According to HSEsol, Ga2InPd8 (space group No. 71) has an electronic density of states near the Fermi level (within about 0.4 eV) of 0.259 states/eV per atom. According to DFT-HSE06, W7Ta (space group No. 166) has an electronic density of states near the Fermi level (within about 0.4 eV) of 0.284 states/eV per atom. At the DFT-r2SCAN level, B2 PdAl (space group Pm-3m) shows an electronic density of states near the Fermi level (within about 0.4 eV) of 0.305 states/eV per atom. At the optPBE-vdW level, a lithium atom occupying a gallium lattice site (LiGa) in Ga2Ti6As (space group No. 189) (x_Li = 25%) shows an electronic density of states near the Fermi level (within about 0.4 eV) of 1.099 states/eV per atom. At the DFT-PBEsol level, InYZn (space group P-62m) shows an electronic density of states near the Fermi level (within about 0.4 eV) of 0.468 states/eV per atom. According to DFT-r2SCAN, a lead atom occupying an aluminum lattice site (PbAl) (11-fold site) in Al5PtMg (space group No. 123) (substituted fraction x = 1/20) has an electronic density of states near the Fermi level (within about 0.4 eV) of 0.308 states/eV per atom. According to DFT-r2SCAN, Li substituting for Hf in AlB2-type HfB2 (space group P6/mmm) (1 in 8) has an electronic density of states near the Fermi level (within about 0.4 eV) of 0.127 states/eV per atom. At the DFT-HSE06 level, Ge substituting for In (next to 2 In and 10 Sr) in Sr7In3O2 (space group P2/m) (1 in 6) shows an electronic density of states near the Fermi level (within about 0.4 eV) of 0.244 states/eV per atom. At the DFT-r2SCAN level, neutral gallium on the germanium site (GaGe) (site 3 of 3) in GaCu3La2Ge4 (space group No. 115) (cell size N_atoms = 30) shows an electronic density of states near the Fermi level (within about 0.4 eV) of 0.269 states/eV per atom. At the DFT-PBEsol level, Cd substituting for V in CV2 (space group P-3m1) (1 in 18) shows an electronic density of states near the Fermi level (within about 0.4 eV) of 0.612 states/eV per atom. At the DFT-PBEsol level, a neutral fluorine-site vacancy (VF) (site 3 of 3) in SnAgF6 (space group No. 2) (cell size N_atoms = 32) shows an electronic density of states near the Fermi level (within about 0.4 eV) of 0.433 states/eV per atom. At the DFT-PBEsol level, a gold atom occupying a zinc lattice site (AuZn) in ZnPdHf2Ge2 (space group No. 26) (substituted fraction x = 1/4) shows an electronic density of states near the Fermi level (within about 0.4 eV) of 0.473 states/eV per atom. At the DFT-HSE06 level, a substitutional hafnium atom (HfTi) (site 1 of 2) in Ti (space group No. 12) (substituted fraction x = 1/36) shows an electronic density of states near the Fermi level (within about 0.4 eV) of 0.763 states/eV per atom. According to r2SCAN+SOC, a neutral calcium-site vacancy (VCa) (4-fold site) in Sn3Ca5H (space group No. 69) (cell size N_atoms = 36) has an electronic density of states near the Fermi level (within about 0.4 eV) of 0.463 states/eV per atom. According to HSE12s, La2Ca3 (space group No. 166) has an electronic density of states near the Fermi level (within about 0.4 eV) of 1.065 states/eV per atom. At the HSEsol level, InZn3Pd4La2 (space group No. 115) shows an electronic density of states near the Fermi level (within about 0.4 eV) of 0.505 states/eV per atom. At the DFT-r2SCAN level, Ni5Ru4V4 (space group No. 87) shows an electronic density of states near the Fermi level (within about 0.4 eV) of 0.894 states/eV per atom. At the HSEsol level, Ta substituting for W (site 1 of 2) in W4MoC5 (space group P-6m2) (1 in 16) shows an electronic density of states near the Fermi level (within about 0.4 eV) of 0.142 states/eV per atom. At the DFT-PBEsol level, a germanium atom occupying an arsenic lattice site (GeAs) in NiPt5As (space group No. 47) (substituted fraction x = 1/4) shows an electronic density of states near the Fermi level (within about 0.4 eV) of 1.109 states/eV per atom, a net spin magnetisation per cell of 0.000 μB and a maximum local spin moment of 0.705 μB. According to DFT-PBEsol, an arsenic atom occupying an aluminum lattice site (AsAl) (next to 4 Al and 8 Ni) in Al3Ni5 (space group No. 65) (substituted fraction x = 1/12) has an electronic density of states near the Fermi level (within about 0.4 eV) of 0.498 states/eV per atom. At the HSE12 level, Mo3TaS6Se2 (space group No. 187) shows an electronic density of states near the Fermi level (within about 0.4 eV) of 0.135 states/eV per atom. According to DFT (LDA), a magnesium atom occupying a calcium lattice site (MgCa) in ZnCa (space group No. 194) (x_Mg = 25%) has an electronic density of states near the Fermi level (within about 0.4 eV) of 0.632 states/eV per atom. At the DFT-HSE06 level, Nb16Hf2C15 (space group No. 12) (middle dopant pair) shows an electronic density of states near the Fermi level (within about 0.4 eV) of 0.257 states/eV per atom. At the r2SCAN+SOC level, AlCu4 (space group No. 198) shows an electronic density of states near the Fermi level (within about 0.4 eV) of 0.291 states/eV per atom. According to TM, Al3RhRu2 (space group No. 164) has an electronic density of states near the Fermi level (within about 0.4 eV) of 0.572 states/eV per atom. According to DFT-r2SCAN, a neutral carbon-site vacancy (v_C) (site 5 of 5) in VWNb3C5 (space group No. 160) (cell size N_atoms = 40) has an electronic density of states near the Fermi level (within about 0.4 eV) of 0.430 states/eV per atom. At the DFT-r2SCAN level, a niobium atom occupying a tantalum lattice site (NbTa) in Pd9Ta2Te (space group No. 123) (substituted fraction x = 1/4) shows an electronic density of states near the Fermi level (within about 0.4 eV) of 0.458 states/eV per atom. At the DFT-r2SCAN level, Al4Ga3Ba2Ge (space group No. 115) shows an electronic density of states near the Fermi level (within about 0.4 eV) of 0.238 states/eV per atom. According to DFT-HSE06, a tantalum atom occupying a zirconium lattice site (TaZr) in TiZr2HfSi8 (space group No. 38) (x_Ta = 16.7%) has an electronic density of states near the Fermi level (within about 0.4 eV) of 0.245 states/eV per atom. At the WC level, Zn5Sr (space group No. 191) shows an electronic density of states near the Fermi level (within about 0.4 eV) of 0.373 states/eV per atom. According to DFT-r2SCAN, a lutetium atom occupying a scandium lattice site (LuSc) in Rh6IrSc (space group No. 225) (substituted fraction x = 1/4) has an electronic density of states near the Fermi level (within about 0.4 eV) of 0.870 states/eV per atom. According to BEEF-vdW, neutral germanium on the copper site (GeCu) (12-fold site) in Cu4Ti3Ge2 (space group No. 157) (cell size N_atoms = 27) has an electronic density of states near the Fermi level (within about 0.4 eV) of 0.616 states/eV per atom.